First-principles data

We ran PBE+rVV10L on a neutral tellurium monovacancy (V_Te) (next to 1 Bi and 2 Sb) in a sheet of BiSbTe3 (20-atom cell) (remark: doubtful) and found that its E_vac − E_VBM is 4.71 eV.